DFT results

Task: estimate the rev-vdW-DF2 result for Nb2MoS2Se4 [P3m1] (-1.2% uniaxial strain along [11-20]).
Answer: mean lateral strain ε$_{lat}$ 0.263 %